Simulation summary

* Sr$_{3}$PtO$_{4}$ (No. 139): PBEsol elastic tensor component C$_{33}$ 141.1 GPa, elastic tensor component C$_{44}$ 8.49 GPa, Hill-averaged Poisson ratio 0.331
* ZrNi$_{6}$Si$_{4}$ (No. 187): PBEsol elastic tensor component C$_{33}$ 328.7 GPa, elastic tensor component C$_{44}$ 102.1 GPa, Hill-averaged Poisson ratio 0.315, speed of sound (longitudinal, polycrystalline) 6.772 km/s, isotropic aggregate V$_{S}$ 3.522 km/s, θ$_{D}$ from elastic constants 513.2 K
* Mg$_{2}$Y$_{3}$Al (No. 164): HSE06 elastic tensor component C$_{33}$ 126.9 GPa, elastic tensor component C$_{44}$ 31.11 GPa, Hill-averaged Poisson ratio 0.219, speed of sound (longitudinal, polycrystalline) 5.215 km/s, isotropic aggregate V$_{S}$ 3.127 km/s, θ$_{D}$ from elastic constants 347.9 K
* FrRb$_{2}$Ag$_{3}$As$_{2}$ (No. 166): PBEsol elastic tensor component C$_{33}$ 41.95 GPa, elastic tensor component C$_{44}$ 13.95 GPa, Hill-averaged Poisson ratio 0.290, speed of sound (longitudinal, polycrystalline) 2.562 km/s, isotropic aggregate V$_{S}$ 1.393 km/s, θ$_{D}$ from elastic constants 149.1 K
* delafossite AgAlO$_{2}$ (No. 166): r2SCAN elastic tensor component C$_{33}$ 510.4 GPa, elastic tensor component C$_{44}$ 16.79 GPa, Hill-averaged Poisson ratio 0.339
* Rb$_{2}$CdF$_{2}$Br$_{2}$ (No. 139): B3LYP+SOC elastic tensor component C$_{33}$ 18.19 GPa, elastic tensor component C$_{44}$ 4.93 GPa, Hill-averaged Poisson ratio 0.261, speed of sound (longitudinal, polycrystalline) 2.640 km/s, isotropic aggregate V$_{S}$ 1.501 km/s, θ$_{D}$ from elastic constants 164.4 K
* As$_{2}$S$_{2}$Se (No. 160): rev-vdW-DF2 elastic tensor component C$_{33}$ 39.89 GPa, elastic tensor component C$_{44}$ 19.60 GPa, Hill-averaged Poisson ratio 0.230
* BaLaZn$_{2}$Sb$_{2}$ (No. 164): PBEsol elastic tensor component C$_{33}$ 68.02 GPa, elastic tensor component C$_{44}$ 41.76 GPa, intraband plasma frequency ω$_{p}$ (isotropic average) 2.942 eV, Drude ħω_p (ab-plane component) 3.011 eV, Drude plasma energy ħω_p along the c axis 2.801 eV, bulk resistivity × MFP, directional mean 22.14 10⁻¹⁶ Ω m²